DFT results

CsCl-type RuSi in Pm-3m by RPBE (remark: doubtful: the k-mesh, or the interpolation on it, may be too coarse) => density of states within about 0.2 eV of the Fermi level 0.142 states/eV per atom